compound & space group & case & method & remark & result \\
\hline
VW & Fd-3m & (111) surface, 14.1 Å film & DFT-HSE06 & doubtful: it includes the strain energy of another functional's geometry & surface energy σ 3.34 J/m² \\
Mo2ReSSe5 & Cm & - & r²SCAN+SOC & doubtful: it includes the strain energy of another functional's geometry & enthalpy of formation -0.57 eV atom⁻¹ \\
Al9Ag2Cu4 & C2 & - & EAM (force field) & - & isotropic aggregate VS 2.670 km s⁻¹; Debye temperature (elastic) 358.2 K \\
Pd6MnMg & I4mm & neutral magnesium-site vacancy, 32-atom cell & MS0 & - & DOS near EF (about ±0.4 eV) 0.747 states/eV per atom; DOS spin polarization near EF -11.16 %; maximum spin magnetic moment on a single atom 4.198 Bohr magnetons \\
SnCs3PSe7 & P-1 & neutral cesium-site vacancy (9-fold site), 24-atom cell, from the pure elements & DFT (LDA) & doubtful: it includes the strain energy of another functional's geometry & ΔEf 3.89 eV \\
TiBaN2 & P4/nmm & neutral hydrogen interstitial, 32-atom cell & optB88-vdW & - & theoretical maximum bandgap in the neighbourhood of the Fermi energy 0.683 eV; theoretical electronic gap between occupied and empty levels 0.000 eV \\
Cu4C4N4TeSeS2 & Cm & - & DFT-r2SCAN & - & directionally averaged hole effective mass (harmonic mean) 0.545 mₑ; formation energy referenced to the Pm phases of Cu2C2N2SeS and Cu2C2N2TeS 1.640 meV/atom \\
ZrHfS2Se2 & - & fluorine substituting for sulfur (next to 2 Hf and 1 Zr) in a sheet, 1 in 12 & DFT-r2SCAN & - & substitution energy -1.83 eV \\
magnesium aluminate spinel & - & tin substituting for magnesium, 1 in 8 & HSEsol & - & theoretical maximum bandgap in the neighbourhood of the Fermi energy 3.780 eV; theoretical electronic gap between occupied and empty levels 3.302 eV \\
CuInTe2 (copper indium telluride) & R3m & neutral tellurium-site vacancy (next to 3 Cu and 1 In), 28-atom cell, from the pure elements & DFT-PBEsol & - & ΔEf 1.38 eV \\
orthorhombic SnTi3 & - & (010) face, 15.6 Å film & r²SCAN+D3(BJ) & - & DOS near EF (about ±0.2 eV) 1.055 states/eV per atom \\
TaTiC2 & P4/mmm & neutral titanium-site vacancy, 32-atom cell & DFT-r2SCAN & - & DOS near EF (about ±0.4 eV) 0.230 states/eV per atom \\